Formula & Symmetry & System & Theory & Remark & Result & observed \\
\hline
La$_3$CuPbS$_7$ & P6$_3$, no. 173 & - & LDA & doubtful: it includes the strain energy of another functional's geometry & E$_{form}$ -1.6 eV per atom & - \\
TiPdNi$_2$Ge$_2$ & P4mm, no. 99 & - & r2SCAN & - & V/N 14 Å³/atom & - \\
La$_4$RhCu$_3$ & Pmm2, no. 25 & - & HSE06 & - & compression modulus 53 GPa & - \\
AgPtAu$_6$ & I4/mmm, no. 139 & biaxially strained by +2.25% in the (110) plane & PBEsol & - & V/N 17 Å³/atom & - \\
Mg2HgZnTe4 & R3m & - & r2SCAN & - & calculated electronic band gap 1.1 eV & - \\
PbCN$_2$ & P6$_3$/mmc, no. 194 & keeping the SnCN$_2$ lattice & HSEsol & - & calculated electronic band gap 1.0 eV & - \\
V$_3$WCo$_4$Ge$_4$ & Pm, no. 6 & - & AM05 & - & density of states N(E) averaged over approximately E$_F$ ± 0.4 eV 0.887 states/eV per atom & - \\
Mn$_2$Rh$_3$Sb & P$\bar{3}$m1, no. 164 & biaxially strained by -1.5% in the (0001) plane & PBEsol & - & lattice constant a 4.276 Å; unit-cell edge length c 5.429 Å; mass per unit volume 10.44 g cm⁻³; mean nearest-neighbour distance 2.620 Å; distance from manganese to the closest atom in its first coordination shell 2.612 Å; longest Mn–neighbour distance in the first coordination sphere 3.092 Å & - \\
HfPd$_2$Se$_6$ & C2/m, no. 12 & biaxially strained by +2% in the (010) plane & r2SCAN+rVV10 & - & V/N 24 Å³/atom & - \\
Ru$_4$IrCoSi$_2$ & P$\bar{4}$m2, no. 115 & - & PBEsol & - & E$_{form}$ -0.1 eV per atom & - \\
C$_{28}$H$_{20}$N$_2$O$_4$ & C2/c, no. 15 & at a pressure of 1.5 GPa & mTASK & - & calculated electronic band gap 1.3 eV & - \\
zircon-type LuVO$_4$ & I4$_1$/amd, no. 141 & - & HSE06 & - & lattice constant a 7.051 Å; unit-cell edge length c 6.223 Å; mass per unit volume 6.223 g cm⁻³; mean nearest-neighbour distance 1.793 Å & a = 7, c = 6.21 Å (ZrSiO4 type), density 6.23 g/cm³ (zircon type) \\